Task: estimate the r²SCAN+rVV10 result for a 4-layer stack of BN in Ab Bc Ca Ab stacking (sites lettered from the bottom, anions in capitals, in an applied vertical field D/ε0, positive upward, atoms held fixed) (remark: not checked against measurements).
Answer: out-of-plane electronic polarisability per unit area over ε_0 (gradient of the potential step against field) 8.22 angstrom

Task: estimate the transition-state theory on optB88-vdW//r²SCAN+rVV10 result for tetrakis(tert-butoxo)hafnium adsorbed on a full inhibitor layer of bis(dimethylamino)dimethylsilane (bound by SiMe2(NMe2)2 + H* → SiC4H12N* + C2H7N; 2.1 per nm²), less one molecule per cell, on amorphous SiO2 with 4.1 OH per 100 Å² of surface (in-plane cell area 1.45 nm², pressure of the gas 10 Pa) (remark: not checked against measurements; crowded by its periodic images; one patch of a glass that a learned potential made; the reference layer relaxed to a lower form; the slab has a lower form; with estimated vibrations).
Answer: log10 of the equilibrium fractional coverage by the intact molecule at 250 °C, ignoring reactions -3.1

Task: estimate the r²SCAN molecular dynamics result for the recoil ejection of Cl from the surface of β-Si3N4(0001) with 6.0 Cl and 6.0 NH per nm² (kick along the outward normal to the Cl atom, which has 1 Cl-Si bond to the surface and is outermost, 1.50 nm² cell at 0 K) (remark: not checked against measurements).
Answer: estimated asymptotic outward kinetic energy of Cl for an initial recoil energy of 7.079 eV 1.63 eV

Q: What does RPBE//rev-vdW-DF2 give for CH3CH2C adsorbed on Al-terminated RuAl(100) (remark: the same calculation in rev-vdW-DF2 missed its lab check)?
A: The formation energy relative to CH4(g) and H2(g) is 4.06 eV.

Q: What does r2SCAN give for a La vacancy (V_La) in cubic LaAl2 (Fd-3m)?
A: The defect relaxation volume (96-site supercell) is -8.2 Å³.

Q: What does r²SCAN+rVV10 give for the reaction Al-N + NH3 → Al-NH2 + H-N of one molecule with one Al-N bond in a-AlN (at one 2.06 Å bond picked for a low transition state, with the attacked Al bonded to 5 N, and the leaving N to 4 Al at angles of 99°, 116° and 137° to the bond, at the transition state) (remark: a learned potential made the glass; other bonds change too)?
A: The net Bader charge of the aluminum atom under attack is 2.44 e, the Bader effective charge of the departing N atom is -2.25 e, the net Bader charge on the reacting molecule's N is -1.55 e and the Bader charge on the transferred H atom is 0.46 e.

Q: What does PBEsol on rescaled r²SCAN geometries give for interstitial N in Cu (Fm-3m) (most stable site, N next to 6 Cu, N taken from NH3 with release of H2) (remark: the same calculation in r2SCAN missed its lab check on heats of solution)?
A: The solution energy without ZPE correction is 3.11 eV and the solution energy including r2SCAN zero-point energy is 2.69 eV.

Q: What does rev-vdW-DF2 give for NiCl2 adsorbed on NiAl(110) exposing both Al and Ni atoms?
A: The adsorption-induced change in zero-point energy is 0.02 eV, the net QTAIM charge on the adsorbate is -1.13 e, the ΔWF on adsorption, 0.94 nm² per adsorbate is 0.21 eV and the highest-frequency harmonic mode of the adsorbate is 349 cm⁻¹.

Q: What does r²SCAN+rVV10 give for the reaction C5H14NSi* + H2O → SiMe3(NMe2) + OH* at a full inhibitor layer of (dimethylamino)trimethylsilane (bound by SiMe3(NMe2) → SiC5H14N* + ½ H2; 1.9 per nm²) on bare Ru(0001) surface (cell footprint 1.57 nm²)?
A: The zero-point vibrational energy (ZPVE) correction to the transition-state energy vs separated reactants is -0.07 eV.

Q: What does scalar-relativistic PBE0 give for an isolated system of one neutral helium atom and one neutral xenon atom (lowest state found, head-on (180° c.m. scattering), c.m. energies) (remark: the same calculation in r2SCAN missed its lab check on noble gases' repulsion below 80 eV)?
A: The closest-approach distance at 1 eV is 2.143 angstrom, the closest-approach distance at 3 eV is 1.802 angstrom, the closest-approach distance at 10 eV is 1.399 angstrom, the closest-approach distance at 30 eV is 1.028 angstrom, the closest-approach distance at 100 eV is 0.717 angstrom and the closest-approach distance at 300 eV is 0.485 angstrom.

Q: What does optB88-vdW//r²SCAN+rVV10 give for the reaction [C2H3O2]* + Ru(tmm)(CO)3 → [C2H3O2]Ru(tmm)(CO)2* + CO (Ru(tmm)(CO)3 = tricarbonyl(trimethylenemethane)ruthenium) at a full inhibitor layer of acetic acid (bound by AcOH → C2H3O2* + H*; 3.2 per nm²), less one molecule per cell, on clean (001) surface of C54-TiSi2 (cell footprint 1.57 nm²) (remark: not checked against measurements; an unconfirmed saddle; its electronic state is in doubt; the slab has a lower form)?
A: The activation barrier relative to the adsorbed state is 1.18 eV.

Task: estimate the transition-state theory on rev-vdW-DF2//r²SCAN+rVV10 result for the reaction O-H* + Ru(EtCp)2 → O-Ru(EtCp)* + EtCpH (Ru(EtCp)2 = bis(ethylcyclopentadienyl)ruthenium) at a full inhibitor layer of trimethoxy(propyl)silane (bound by Si(nPr)(OMe)3 + H* → SiC5H13O2* + CH4O; 1.8 per nm²) on TiN(111), with a full layer of O in the places of the next N, and H on one O in three (1.62 nm² cell, gas at 10 Pa) (remark: not checked against measurements; an unconfirmed saddle; with estimated vibrations).
Answer: log10 of the net rate per site in s⁻¹ at 150 °C, ignoring competing reactions -26.8, log10 of the net rate per site in s⁻¹ at 250 °C, ignoring competing reactions -21.9 and log10 of the net rate per site in s⁻¹ at 350 °C, ignoring competing reactions -18.5

Task: estimate the r²SCAN + transition-state theory with r²SCAN vibrations result for an Al vacancy (V_Al) in orthorhombic AlHf (Cmcm) (remark: this method missed its lab check on diffusion in compounds).
Answer: log10 of the defect diffusion coefficient along the c axis in cm²/s at 300 °C -11.5

Task: estimate the transition-state theory on RPBE with r²SCAN+rVV10's prefactor result for a single Cu adatom on the W(110) surface alloy with 25 at.% Zn in the outermost layer (remark: not checked against measurements; the added element's arrangement is assumed; the prefactor is assumed, and may be tenfold off).
Answer: single-path rate of place exchange between adatom and surface atom at 25 °C 14 s⁻¹, single-path rate of place exchange between adatom and surface atom at 100 °C 2300 s⁻¹, single-path rate of place exchange between adatom and surface atom at 250 °C 770000 s⁻¹ and single-path rate of place exchange between adatom and surface atom at 400 °C 1.9e+07 s⁻¹

Q: What does ωB97M-V//ωB97X-D3(BJ) give for gaseous SiH2FCl (name: chlorofluorosilane)?
A: The Cl 3p component of the MO emptied upon vertical ionization is 61 %, the H 1s component of the MO emptied upon vertical ionization is 30 %, the Si 3p component of the MO emptied upon vertical ionization is 4 % and the RMS radius of the vertically ionized orbital is 1.8 angstrom.

Q: What does r²SCAN + Boltzmann transport with a constant mean free path give for tetragonal Ni2LuSi2 (I4/mmm) (DFT-r2SCAN optimised crystal structure) (remark: not checked against measurements)?
A: The transverse Lorentz-force magnetoresistance Δρ/ρ (mean over three axes, B × MFP = 100 T nm) is 0.83 %, the transverse Lorentz-force magnetoresistance Δρ/ρ (mean over three axes, B × MFP = 1000 T nm) is 24 %, the ordinary (orbital) longitudinal magnetoresistance averaged over three axes at a field–mean-free-path product of 100 T nm is 0.43 % and the ordinary (orbital) longitudinal magnetoresistance averaged over three axes at a field–mean-free-path product of 1000 T nm is 11 %.